Calculated properties

the reaction CH2NH2* → CH2NH* + H* on Si-terminated NbSi2(10-12)
functional: rev-vdW-DF2
remark: not checked against measurements
reaction energy with each species adsorbed separately: -0.08 eV

Cu65Si35 in amorphous form, melt-quench model, fixed atomic positions
functional: PBEsol + Kubo-Greenwood
remark: the same calculation in r2SCAN missed its lab check on glasses; a learned potential made the glass
resistivity at 0 K: 107 μΩ cm

V_O with added S near the a-Al2O3/a-InGaZnO4 interface, a-Al2O3 side of interface 2, d = 0.4 Å
functional: HSE
remark: one site in one model; a metastable level; the glass itself may hold the carrier; the defect moves or rebonds away from this site; includes a wider rearrangement of the stack; its depth differs with its charge; this method missed its lab check
+4/+3 CTL referenced to the VBM of amorphous InGaZnO4: 1.94 eV

gas-phase reaction Si(NH2)3(NMe2) → Si(NH2)2(NMe2) + NH2
functional: a collision-limit estimate on ωB97M-V//PBE0-D3(BJ)
remark: not checked against measurements
upper-limit estimate of log10(k∞ / s⁻¹) at T = 200 °C: -33.0
upper-limit estimate of log10(k∞ / s⁻¹) at T = 300 °C: -23.8
upper-limit estimate of log10(k∞ / s⁻¹) at T = 400 °C: -17.4